Calculated properties

compound	case	functional	remark	¹⁷O C_Q [MHz]
InGaZnO₄ in the amorphous state	O atom (bonded to 1 In, 2 Ga and 1 Zn at 1.97 to 2.20 Å), defect-free, melt-quenched sample 3	HSE06 on r2SCAN geometries	such values missed their lab check; a learned potential made the glass	2.03
amorphous In-Ga-Zn oxide (In:Ga:Zn = 3:1:2)	O atom (bonded to 1 In and 2 Ga at 1.86 to 2.17 Å), defect-free, quenched sample 1	r2SCAN with semicore states	such values missed their lab check; a learned potential made the glass	6.40